NaFeAs2O7 (P21) was studied in r2SCAN+U, where its magnetic moment equals 0.00 μB per atom.
LuYH4 (P4/mmm) was studied in DFT (r2SCAN), where its volume equals 11.0 Å³ per atom.
Within DFT-PBEsol, K4(CO3)(O2) (P21) is found to have a volume of 18.5 Å³ per atom.
Within r2SCAN+D4, Al2O3 (Cmc21) is found to have a density of 2.60 g/cm³. As measured, Al2O3 (sapphire, R-3c) has a density of 3.98 g/cm³ (293 K).
Within DFT-PBE, SbOF (P21/c) is found to have a magnetic moment of 0.00 μB per atom.
Within DFT (r2SCAN), LuRu2C2 (R-3m) (spin-unpolarized) is found to have a density of 10.49 g/cm³, a cohesive energy of 6.56 eV/atom and a states at Fermi level of 0.526 per eV per atom.
Within DFT (r2SCAN), MnVO3 (Cmcm) is found to have a volume of 10.4 Å³ per atom.
La3BN4 (Cmc21) was studied in DFT (r2SCAN), where its magnetic moment equals 0.00 μB per atom.
Within r2SCAN+rVV10, CsLiTiS3 (Cmcm) is found to have a formation energy of -1.60 eV per atom.
VF4 (Pmna) was studied in r2SCAN+rVV10, where its formation energy equals -3.12 eV per atom. Experimentally, VF4 (P21/c) has a formation enthalpy of -1343 kJ/mol (298 K).
Y4CoC2O (P63/mmc) (spin-unpolarized) was studied in DFT (r2SCAN), where its density equals 5.58 g/cm³, its cohesive energy equals 5.82 eV/atom and its states at Fermi level equals 0.365 per eV per atom.
RbNa2Zn3As3 (P63/mcm) was studied in DFT (r2SCAN), where its magnetic moment equals 0.00 μB per atom.
Within DFT-PBE, chromite (FeCr2O4) is found to have a largest atomic moment of 3.10 μB, a magnetisation of 0.32 T, a size of the spin polarisation at Fermi level of 100 % and a lead of parallel spins over the best other order of -125 meV per magnetic atom. Measurements on it find a saturation moment per atom of 0.12 μB (spinel, 4.2 K, at 10 kOe).
Within DFT (r2SCAN), Lu(SeO3)F (P21/m) is found to have a volume of 16.1 Å³ per atom.
NiGa (P6/mmm) was studied in DFT (r2SCAN), where its density equals 7.69 g/cm³, its energy above competing phases equals -2 meV/atom, its cohesive energy equals 4.15 eV/atom and its states at Fermi level equals 0.36 per eV per atom.
Within r2SCAN+U, Sr2Mn2O5 (Ama2) is found to have a calculated least direct gap of 2.32 eV.